Simulation summary

- V8Ni(100) slab [#139], 17.4 Å thick layer: DFT (PBEsol) (remark: doubtful: the cells may be in different spin or electronic states, so their differences needn't come from the stated change) specific surface energy 3.29 J m⁻²
- ScRh2Si2 [I4/mmm], (100) surface, 7.9 Å film: HSE03 (remark: doubtful: it includes the strain energy of another functional's geometry) specific surface energy 2.11 J m⁻²
- Co4Ni5(100) slab [#139], 14.7 Å thick layer: r2SCAN+rVV10 (remark: doubtful: it includes the strain energy of another functional's geometry) specific surface energy 2.91 J m⁻²
- Co2PtNi3(010) slab [#38], 3.9 Å thick layer: DFT (PBEsol) (remark: doubtful: the cell's symmetry or starting geometry may have kept it from a lower structure) specific surface energy 2.63 J m⁻²
- ordered CsYS1.5Te0.5(11-20) slab [#156], 10.3 Å thick layer: vdW-DF2 (remark: doubtful: it includes the strain energy of another functional's geometry) specific surface energy 0.48 J m⁻²
- Ti3Ru(010) slab [#63], 4.4 Å thick layer: DFT (PBEsol) specific surface energy 2.19 J m⁻²
- CaAuInGa(010) slab [#36], 10.5 Å thick layer: DFT (PBEsol) specific surface energy 0.76 J m⁻²
- La8Al2Ge(001) slab [#12], 13.4 Å thick layer: HISS (remark: doubtful: it includes the strain energy of another functional's geometry) specific surface energy 0.88 J m⁻²
- Y4InSe3(100) slab [#139], 11.6 Å thick layer: hybrid DFT (HSE06) (remark: doubtful: it includes the strain energy of another functional's geometry) specific surface energy 0.59 J m⁻²
- ordered Mg0.25Cd0.5Zn0.25S(11-20) slab [#160], 4.0 Å thick layer: hybrid DFT (HSE06) specific surface energy 0.35 J m⁻²
- Ti4AlGeN2(11-20) slab [#187], 4.5 Å thick layer: DFT (PBEsol) specific surface energy 2.31 J m⁻²
- CoGaGe [F-43m], (110) surface, 9.8 Å film: DFT (LDA) (remark: doubtful: it includes the strain energy of another functional's geometry) specific surface energy 1.45 J m⁻²
- NiCu8 [I4/mmm], (001) surface, 5.3 Å film: N12 (remark: doubtful: it includes the strain energy of another functional's geometry) specific surface energy 1.67 J m⁻²
- Sc2RuZn2(110) slab [#139], 9.1 Å thick layer: DFT (PBEsol) specific surface energy 1.50 J m⁻²
- CsBr2(110) slab [#139], 6.9 Å thick layer: WC specific surface energy 0.10 J m⁻²
- LaCo2SiP(100) slab [#107], 3.9 Å thick layer: DFT (PBEsol) specific surface energy 1.72 J m⁻²
- RuNi2Cu2(10-11) slab [#166], 4.4 Å thick layer: MACE-MPA-0 (machine-learned potential) specific surface energy 1.89 J m⁻²
- Fe4Co4Ni5(100) slab [#87], 8.9 Å thick layer: PET-OMat-S (machine-learned potential) specific surface energy 2.58 J m⁻²
- In2AlNP2(010) slab [#44], 5.9 Å thick layer: r2SCAN+D3(BJ) specific surface energy 1.15 J m⁻²
- WMoCr(100) slab [#129], 9.1 Å thick layer: MACE-MPA-0 (machine-learned potential) specific surface energy 3.26 J m⁻²
- HfTiMoNi(110) slab [#216], 6.6 Å thick layer: mBEEF (remark: doubtful: it includes the strain energy of another functional's geometry) specific surface energy 2.25 J m⁻²
- nickel arsenide sulfide(010) slab [#29], 5.6 Å thick layer: r2SCAN+rVV10 specific surface energy 0.97 J m⁻²
- TiIrCoGe(100) slab [#119], 5.8 Å thick layer: r2SCAN+rVV10 specific surface energy 2.68 J m⁻²
- ScZrSi(100) slab [#129], 12.0 Å thick layer: DFT (PBEsol) specific surface energy 1.70 J m⁻²